Compound & Space group & Case & Theory & Result \\
\hline
PtZn2Cu & Cmmm, No. 65 & - & GGA-PBEsol & Voigt-Reuss-Hill Poisson ratio ν_VRH 0.347; polycrystalline longitudinal elastic wave velocity v_l 4.510 km/s; transverse sound velocity v_t of the polycrystalline aggregate 2.181 km/s; θ_D^el 308.0 K \\
Rb2SrCdCl6 & Fm-3m, No. 225 & - & r²SCAN+D3(BJ) & effective mass of electrons 0.41 m_e \\
Ba2TlNbO6 & Fm-3m, No. 225 & - & GGA-PBEsol & ε(0) 64.6 \\
La3ZnCd2 & P4/mmm & - & GGA-PBEsol & ρλ perpendicular to the c-axis 16.08 10⁻¹⁶ Ω m²; c-axis resistivity scaling figure of merit (ρ_0λ) 17.36 10⁻¹⁶ Ω m²; Voigt-Reuss-Hill Poisson ratio ν_VRH 0.310; polycrystalline longitudinal elastic wave velocity v_l 3.354 km/s; transverse sound velocity v_t of the polycrystalline aggregate 1.758 km/s; θ_D^el 194.0 K \\
TiSnO4 & I41/amd, No. 141 & on the lattice of HfSnO4 & HSE & mean distance to the closest neighbouring atom 1.867 Å; average Ti-site bond length (8 nearest neighbors) 2.640 Å \\
Nb3Se & Pm-3n, No. 223 & - & r²SCAN & electronic density of states near the Fermi level (within about 0.2 eV) 0.587 states/eV per atom \\
MgZn3O4 & P-43m & - & rigid-ion Morse (force field) & cell volume per atom 11.8 Å^3/atom \\
NiPdAgIn & Pmmm & - & HSE & theoretical energy band gap 0.00 eV \\